First-principles data

Compound	Space group	Case	measured	Theory	Remark	Result
Pd3Fe	Pm-3m	constrained to the Co3Fe lattice	unstrained Pd3Fe (phase not stated): saturation moment per atom 1.09 μB (atomically ordered, extrapolated to 0 K and infinite field, magnetic induction)	r²SCAN	-	magnetic moment per atom 1.08 Bohr magnetons per atom
WGeSi	I4mm	-1% biaxial strain in the (001) plane	-	PBE	-	mean atomic volume 14.3 Å³ per atom
InCuO	P2/c	+3% [100] uniaxial strain	-	PBEsol	doubtful	mean strain normal to the load axis -1.254 %
Ca2TiSnO6	Pmm2	at 8 GPa	-	PET-OMAD-S (machine-learned potential)	-	mean atomic volume 11.8 Å³ per atom
1T-HfSe2	P-3m1	(0001)-plane biaxial strain: -4.5%, cell clamped out of plane	-	optB86b-vdW	-	minimum optical phonon frequency ω_min at the Γ point (imaginary modes negative) 110.7 1/cm
Si5C3Ge2	Imm2	+3% biaxial strain in the (001) plane, other dimensions held	-	r²SCAN	doubtful	E_strained − E_unstrained 21.86 meV/atom
LaScAl2O6	I-42m	-	-	PBEsol	-	cell parameter a 5.211 Å; lattice parameter c 7.439 Å; calculated density 5.488 g/cc; mean nearest-neighbour distance 1.971 Å
Mn2SbCd	P-6m2	-	-	r²SCAN	-	D(E) averaged from about 0.2 eV below to about 0.2 eV above E_F 0.687 states/eV per atom; Fermi velocity averaged over the Fermi surface 3.488 10⁵ m/s; spin polarization near the Fermi level -52.67 %; maximum site-projected spin moment 3.919 μ_B
MnGeO3	R3c	at 5 GPa	MnGeO3 (orthopyroxene (enstatite type), Pbca) at ambient pressure: ordered moment 4.37 μB (for Mn, 1.1 K, first Mn sublattice, neutron diffraction)	PBEsol	not the ground state	maximum site-projected spin moment 4.325 μ_B
MnCl2	-	two-dimensional structure	-	LDA+U	not the ground state	maximum site-projected spin moment 4.565 μ_B
Co2Ni2GeSi3	Pm	-	-	PBE	-	D(E) averaged from about 0.2 eV below to about 0.2 eV above E_F 0.340 states/eV per atom
Al2PAs	C2	-	-	PBE	-	calculated density 2.998 g/cc; mean nearest-neighbour distance 2.414 Å; cell parameter a 5.617 Å; cell length b 16.84 Å; lattice parameter c 5.616 Å; angle between the a and c axes of the conventional cell 90.00 degrees
VNb2TaO8	P2/m	-1% biaxial strain in the (100) plane	-	PBEsol	-	D(E) averaged from about 0.4 eV below to about 0.4 eV above E_F 0.444 states/eV per atom; spin polarization near the Fermi level 33.29 %; maximum site-projected spin moment 1.691 μ_B; E_strained − E_unstrained 1.482 meV/atom; ⟨σ_∥⟩ (tension positive) -2.160 GPa
HfSeTe	P-6m2	-	-	r²SCAN	-	D(E) averaged from about 0.2 eV below to about 0.2 eV above E_F 0.236 states/eV per atom
Cd2SSe	C2/m	-1.5% biaxial strain in the (100) plane	-	PBE	-	distance from cadmium to the furthest atom in its first coordination sphere 2.977 Å
Sn3Si5	R3m	-	-	SevenNet-0 (machine-learned potential)	-	isotropic shear modulus μ (Hill approximation) 19.48 GPa; VRH Young's modulus 52.63 GPa; C11 86.38 GPa; C12 48.67 GPa; C13 42.11 GPa; C33 91.07 GPa
SnSi5C6	Cm	-2% biaxial strain parallel to (001)	-	PBE	-	cell parameter a 5.396 Å; cell length b 9.346 Å; lattice parameter c 5.510 Å; calculated density 4.187 g/cc; mean nearest-neighbour distance 1.887 Å; minimum first-shell distance around C 1.845 Å
Mg3WO6	R-3	-	-	r²SCAN	-	calculated band gap E_g 3.71 eV
PbZn2SeTe2	Imm2	-	-	PBEsol	-	formation energy per atom -0.32 eV per atom
wurtzite BN	-	-2.4% biaxial strain parallel to (0001)	-	PBE+D4	-	E_strained − E_unstrained 24.87 meV/atom; ⟨σ_∥⟩ (tension positive) -29.26 GPa
FeCoNi2	I-4m2	-	-	MACE-MPA-0 (machine-learned potential)	-	isotropic shear modulus μ (Hill approximation) 93.91 GPa; VRH Young's modulus 242.3 GPa; C11 254.3 GPa; C12 159.2 GPa; C13 156.4 GPa; C33 282.3 GPa
α-quartz SiO2	P3_221	(0001)-plane biaxial strain: +2%, cell clamped out of plane	-	BKS (force field)	-	minimum optical phonon frequency ω_min at the Γ point (imaginary modes negative) 157.8 1/cm
NbMoS4	P-6m2	-	-	PBE+D3(BJ)	-	cell parameter a 3.226 Å; lattice parameter c 11.97 Å; calculated density 4.881 g/cc; mean nearest-neighbour distance 2.433 Å; minimum first-shell distance around Mo 2.415 Å; distance from molybdenum to the furthest atom in its first coordination sphere 2.415 Å
GaAl2N3	Pm	-	-	PBE	-	minimum first-shell distance around N 1.898 Å; distance from nitrogen to the furthest atom in its first coordination sphere 1.972 Å